Compound	System	Theory	Remark	C_Q(¹⁷O) [MHz]	Electric field gradient asymmetry parameter
amorphous form of InGaZnO$_4$	O atom (bonded to 2 Ga and 1 Zn; 2.74 Å from the defect) at interstitial H (charge -1; as a hydroxyl; nearest metals Ga at 2.2 Å, Ga at 2.5 Å, Ga at 2.7 Å, Zn at 2.8 Å and In at 3.0 Å)	DFT (r2SCAN)	such values missed their lab check; a learned potential made the glass; metals trap two of the electrons, and in HSE06 such forms are almost never as stable as charge +1; includes a lasting rearrangement of the glass	5.14	0.67